TmFe2Si2 (space group I4/mmm) was studied in DFT-r2SCAN, where its mean spins with what they induce (Fe) equals 2.48 μB.
tetragonal Mn₂Ga (space group I4/mmm) was studied in DFT-r2SCAN (remark: With all its spins parallel, the crystal lies 23 meV per spin above this order in r2SCAN, which is far more than in the model. So its spins don't follow the model, and none of these values can be relied on), where its mean spins with what they induce (Mn) equals 3.62 μB.
Within r2SCAN+U, cubic Ba₄MnSn₃O₁₂ (space group Im3̄m) is found to have a mean spins with what they induce (Mn) of 3 μB.
tetragonal Sr₃AgO₄ (space group P4/mmm) was studied in DFT-r2SCAN, where its mean spins with what they induce (Ag) equals 0.98 μB.
tetragonal TaV₂Au₂ (space group I4/mmm) was studied in DFT-r2SCAN (remark: With all its spins parallel, the crystal lies 131 meV per spin above this order in r2SCAN, which is far less than in the model. So its spins don't follow the model, and none of these values can be relied on), where its mean spins with what they induce (V) equals 1.77 μB.
ScFe2Si2 (space group I4/mmm) was studied in DFT-r2SCAN, where its mean spins with what they induce (Fe) equals 2.44 μB.
maricite-type sodium nickel phosphate was studied in r2SCAN+U, where its mean spins with what they induce (Ni) equals 2 μB.
Within DFT-r2SCAN, monoclinic Fe₂SnSb₂ (space group C2/c) is found to have a mean spins with what they induce (Fe) of 2.22 μB.
Within DFT-r2SCAN, cubic Ni₃Sb₄O₆F₆ (space group I4̄3m) is found to have a mean spins with what they induce (Ni) of 1.93 μB.
monoclinic Li₂NiP₂O₇ (space group P2₁) was studied in r2SCAN+U, where its mean spins with what they induce (Ni) equals 2 μB.
Within r2SCAN+U+rVV10, K2WBr4Cl2 (space group C2/m) is found to have a mean spins with what they induce (W) of 2 μB.
rhombohedral BaFeF₆ (space group R3̄m) was studied in DFT-r2SCAN, where its mean spins with what they induce (Fe) equals 3.98 μB.
Within DFT-r2SCAN, orthorhombic V₂Mn (space group Cmcm) is found to have a mean spins with what they induce (Mn) of 1.69 μB.
double perovskite Pr₂CoTiO₆ was studied in r2SCAN+U, where its mean spins with what they induce (Co) equals 3 μB.
Within DFT-r2SCAN, trigonal CaMn₂Bi₂ (space group P3̄m1) is found to have a mean spins with what they induce (Mn) of 4.74 μB.
orthorhombic cesium ferrate (space group Pnma) was studied in r2SCAN+U (remark: Some of its fitted couplings may be false, so none of these values can be relied on), where its mean spins with what they induce (Fe) equals 2 μB.
tetragonal EuRhSiN (space group P4/nmm) was studied in r2SCAN+U, where its mean spins with what they induce (Eu) equals 6.98 μB.
SrLa3NiCoO8 (space group Pm) was studied in r2SCAN+U, where its mean spins with what they induce (Ni) equals 2 μB and its mean spins with what they induce (Co) equals 2 μB.
cubic ordered Ta₀.₅Nb₀.₅Co₂ (space group F4̄3m) was studied in DFT-r2SCAN, where its mean spins with what they induce (Co) equals 1.61 μB.
orthorhombic AgNiF₃ (space group Cmcm) was studied in r2SCAN+U, where its mean spins with what they induce (Ni) equals 2 μB.
Within DFT-r2SCAN, hexagonal vanadium disulfide (space group P6₃mc) is found to have a mean spins with what they induce (V) of 1 μB.
cubic lead manganese tungstate (space group Fm3̄m) was studied in r2SCAN+U, where its mean spins with what they induce (Mn) equals 5 μB.
OsSe2Br12 (space group C2/m) was studied in r2SCAN+rVV10, where its mean spins with what they induce (Os) equals 2 μB.
TaCoIr (space group P63/mmc) was studied in DFT-r2SCAN, where its mean spins with what they induce (Co) equals 0.82 μB.